Simulation summary

formula & system & theory & remark & result \\
\hline
Ge(111), with one H on each top Ge atom & etch step (*Ge)GeH3 + HCl(g) → *GeH + GeH3Cl(g) (HCl breaking the last Ge-Ge back bond), 1.25 nm² cell & rev-vdW-DF2//r2SCAN+rVV10 & r2SCAN+rVV10 missed its lab check on barriers & activation barrier relative to the adsorbed reactants 1.43 eV; barrier height relative to the separated reactants 1.31 eV; backward barrier from the surface-bound products 1.54 eV; effective barrier (largest energy rise from an earlier to a later state along the pathway, including desorption) 1.43 eV \\
uncovered Pt(111) surface & reaction TiCl4 → TiCl3* + Cl* (dissociative adsorption), 1.07 nm² cell & rev-vdW-DF2//r2SCAN+rVV10 & r2SCAN+rVV10 missed its lab check on barriers; its electronic state is in doubt & activation barrier relative to the adsorbed state 0.28 eV; transition state energy with respect to the isolated reactants -1.10 eV; backward reaction barrier 0.21 eV; overall energy barrier (largest rise from any state to a later one) 0.28 eV \\
pristine β-Mo₂N(001) & etch step HF(g) → F (on 1 Mo) + H (on 1 N) (HF splitting its H-F bond, starting over Mo and N), 1.44 nm² cell & rev-vdW-DF2//r2SCAN+rVV10 & not checked against measurements; its electronic state is in doubt; r2SCAN+rVV10's magnetism here may be an artefact; the surface is metastable, as it has a lower form & activation barrier relative to the adsorbed state 0.10 eV; TS energy relative to separated reactants -0.29 eV; backward reaction barrier 0.77 eV \\
dimerized Si₀.₅Ge₀.₅(100)-(2×1) with all dimer atoms singly capped by hydrogen & etch step Cl2(g) → Cl (on the site's neighbour Ge) + Cl (on the site's own Si), with the surface's Si-Ge parted (the first reaction of Cl2 near the Si-Si back bond of (*Ge)(*GeH)(*Si)SiH), at a site with one Si that starts bonded to H at 1.49, Si at 2.36, Ge at 2.40 and Ge at 2.45 Å, 1.22 nm² cell & HSE06-D3(BJ)//r2SCAN+rVV10 & r2SCAN+rVV10 missed its lab check on barriers; another bond may react more easily; one random arrangement of the alloy & activation barrier relative to the adsorbed reactants 0.53 eV; barrier height relative to the separated reactants 0.27 eV; ΔE‡_rev 3.51 eV; overall energy barrier (largest rise from any state to a later one) 0.53 eV \\
β-Si3N4(0001) with 6.0 NH2 and 6.0 NH per nm² & etch step (*N)2(*NH)Si(CH3) + HF(g) → (*N)2(*NH)SiF + CH4(g) (HF replacing CH3), 1.50 nm² cell & rev-vdW-DF2//r2SCAN+rVV10 & r2SCAN+rVV10 missed its lab check on barriers; a higher saddle may lie on the way & activation barrier relative to the adsorbed reactants 2.00 eV; barrier height relative to the separated reactants 1.26 eV; backward barrier from the surface-bound products 3.09 eV \\
clean InP(001)-2×4 with mixed dimers & reaction Bi(CH3)3(g) → Bi(CH3)2* + CH3* (dissociative adsorption; Bi(CH3)2 goes to the In atom and CH3 to the P atom) at the two atoms of one dimer (bare In and bare P), 2.77 nm² cell & rev-vdW-DF2//r2SCAN+rVV10 & r2SCAN+rVV10 missed its lab check on barriers & energy barrier relative to the adsorbed reactants 1.93 eV; ETS relative to the separated reactants 1.40 eV; ΔE‡_rev 2.65 eV \\
3/4-ML Cl-covered GaN(0001) (ML = one Cl per top Ga) & ligand transfer Cl* + H(Me2amd) → Me2amd* + HCl (Me2amd = N,N'-dimethylacetamidinate), which hands Me2amd to a top Ga atom (originally bonded to 3 N and 2 Cl), 1.05 nm² cell & HSE06-D3(BJ)//r2SCAN+rVV10 & r2SCAN+rVV10 missed its lab check on barriers; a higher saddle may lie on the way; a lower path may exist; the polar slab has an unscreened field; the saddle may be that of another motion & activation barrier relative to the adsorbed state 1.55 eV; TS energy relative to separated reactants 1.05 eV; reverse reaction barrier with an intermediate as the initial state 1.00 eV \\
bare zinc-blende ZnS(110) & etch step COF2(g) → COF (on 1 S) + F (on 1 Zn) (COF2 breaking its C-F bond), 1.22 nm² cell & HSE06-D3(BJ)//r2SCAN+rVV10 & not checked against measurements; a lower path may exist & activation barrier relative to the adsorbed state 1.15 eV; TS energy relative to separated reactants 0.66 eV; backward reaction barrier 0.50 eV; overall barrier (largest rise from any state to a later one) 1.15 eV \\
a-Si₂N₂O slab carrying 1.7 NH₂, 3.4 OH and 3.4 NH per nm² of surface & etch step (*NH)2(*O)SiF + HCl(g) → (*NH)(*O)SiClF + *NH2 (HCl breaking the Si-N back bond), at the Si that starts bonded to F at 1.59, O at 1.64, N at 1.69 and N at 1.71 Å, whose 1.71 Å bond breaks, 1.18 nm² cell & RPBE//r2SCAN+rVV10 & r2SCAN+rVV10 missed its lab check on barriers; a higher saddle may lie on the way; a proton is already shared or passed in the adsorbed state; its edge-sharing tetrahedra may be unusually reactive; one patch of a glass that a learned potential made; one site of one small amorphous model; the saddle covers only a later part of the step; the surface is metastable, as it has a lower form & activation barrier relative to the adsorbed reactants 1.03 eV \\
(2×1)-reconstructed Si(100) surface with each dimer atom capped by a single F & etch step F2(g) → F (on a further Si) + F (on the site's neighbour Ge and the site's own Si), with the surface's Ge-Si (the named bond) parted (the first reaction of F2 near the Si-Ge back bond of (*Ge)(*Si)(*SiF)SiF; Ge in place of one of the site's Si neighbours), 1.18 nm² cell & r2SCAN+rVV10 & this method missed its lab check on barriers; another bond may react more easily; no saddle was found; the barrier from the intact adsorbed state is unknown & kinetic barrier from the starting point of the reaction pathway 0.00 eV \\
(101) surface of α-cristobalite SiO₂ with 4.9 Q³ silanols per nm² & reaction O-H* + GeCl4 + NH3 → O-GeCl3* + NH3·HCl (first ligand exchange), 1.63 nm² cell & rev-vdW-DF2//r2SCAN+rVV10 & r2SCAN+rVV10 missed its lab check on barriers & energy barrier relative to the adsorbed reactants 0.22 eV; ETS relative to the separated reactants -0.95 eV; backward activation energy from the adsorbed product complex 0.63 eV \\
amorphous Ta₂O₅ with a surface OH concentration of 4.7 per nm² & reaction O-H* + O-Ta(NMe2)4* → (O)2Ta(NMe2)3* + HNMe2 (later ligand exchange; following O-H* + Ta(NMe2)5 → O-Ta(NMe2)4* + HNMe2; the grafted Ta is bonded to one O and one OH of the surface), 1.27 nm² cell & HSE06-D3(BJ)//r2SCAN+rVV10 & r2SCAN+rVV10 missed its lab check on barriers; one patch of a glass that a learned potential made & reaction barrier referenced to the starting point of the path 0.01 eV; backward barrier from the adsorbed products 0.91 eV; overall reaction barrier, maximum energy rise from any state to a subsequent state, including product desorption 1.01 eV \\